DFT results

GGA-PBEsol predicts that GaAlAs2 [I-42d] (on the lattice of GaAlP2) has a hole effective mass (harmonic mean over directions) of 0.208 m_0.

r²SCAN gives rock-salt CsBr (remark: doubtful) a hole effective mass (harmonic mean over directions) of 1.655 m_0.

GGA-PBEsol predicts that NaInO2 [R-3m] (+1% uniaxial deformation along [0001]) (remark: doubtful) has a hole effective mass (harmonic mean over directions) of 1.424 m_0.

r²SCAN predicts that rock-salt MgSe (uniaxially strained by +3% along [110], zero transverse strain) has a hole effective mass (harmonic mean over directions) of 0.393 m_0, a strain energy of 6.826 meV/atom and a uniaxial stress (tension positive) of 3.548 GPa.

r²SCAN gives ordered Ga0.5Sc0.5N [R3m] (with the lattice vectors of GaAlN2) (remark: doubtful) a hole effective mass (harmonic mean over directions) of 1.831 m_0.

PW91 gives Al3AsSb2 [I-4m2] a hole effective mass (harmonic mean over directions) of 0.171 m_0.

GGA-PBEsol predicts that BeZnSe2 [R3m] (+0.5% (0001) biaxial strain) has a hole effective mass (harmonic mean over directions) of 0.325 m_0, a strain energy of 0.383 meV/atom and an average of the two in-plane principal stresses (tension taken as positive) of 0.716 GPa.

GGA-PBEsol gives Cd2HgS2Se [I-4m2] (remark: doubtful: the gap is so narrow that the bands may be inverted) a hole effective mass (harmonic mean over directions) of 0.094 m_0.

When unstrained InP (zincblende, F-43m) is measured, the hole mass is 0.6 m_e. GLLB-SC gives InP (uniaxially strained by -2.25% along [001], zero transverse strain) a hole effective mass (harmonic mean over directions) of 0.186 m_0.

LAK predicts that ringwoodite (Mg2SiO4) (remark: doubtful) has a hole effective mass (harmonic mean over directions) of 2.758 m_0.

r2SCAN+D3(BJ) predicts that NaAgBr2 [P4/mmm] has a hole effective mass (harmonic mean over directions) of 0.622 m_0 and an AgBr–NaBr mixing energy (Fm-3m endmembers as reference) of 4.649 meV/atom.

LDA (VWN) gives KMgBi [P4/nmm] (remark: doubtful) a hole effective mass (harmonic mean over directions) of 0.127 m_0.

Measurements on unstrained ZnSe (F-43m) find a hole mass of 0.6 m_e (density-of-states). GGA-PBEsol gives ZnSe (+1% uniaxial deformation along [001]) a hole effective mass (harmonic mean over directions) of 0.215 m_0, a strain energy of 0.310 meV/atom and a uniaxial stress (tension positive) of 0.503 GPa.

r²SCAN predicts that CsBrF6 [R-3] (remark: doubtful) has a hole effective mass (harmonic mean over directions) of 3.921 m_0.

LDA gives GaScIn2N4 [R-3m] a hole effective mass (harmonic mean over directions) of 0.446 m_0.

r2SCAN+SOC predicts that CdPbSe2 [P-4m2] has a hole effective mass (harmonic mean over directions) of 0.644 m_0.